| Crystal | Case | Functional | Remark | Result |
|---|---|---|---|---|
| Pbcn ZrO₂ (111) slab in vacuum (5 cation layers) | reference cell for hkl: 5.0 × 5.6 × 5.2 Å, adsorbate loading per face: 1 HF per 48 Å² | PBEsol on r2SCAN+rVV10 geometries | not checked against measurements; the Pbcn crystal isn't quite a minimum; it may have no barrier to the lower form; sensitive to the arrangement of H; only metastable | unsigned vacuum potential jump ΔV_vac between opposite faces 0.00 eV |
| a free-standing (010) film of 6 cation layers cut from polar orthorhombic (Pca21) Hf0.5Zr0.5O2 | polar axis c, Hf and Zr in alternate planes, with 2 NH3 taken up on each face per 27 Å² cell | LDA on r2SCAN+rVV10 geometries | not checked against measurements; sensitive to the arrangement of H | unsigned vacuum potential jump ΔV_vac between opposite faces 0.00 eV |
| a free-standing (010) film of 6 cation layers cut from monoclinic (P21/c) HfO2 | with 2 HF taken up on each face per 26 Å² cell | r2SCAN+rVV10 | not checked against measurements; sensitive to the arrangement of H | unsigned vacuum potential jump ΔV_vac between opposite faces 0.00 eV; shift in bulk-based ionization potential from the bare-slab value (averaged over both surfaces) -0.72 eV |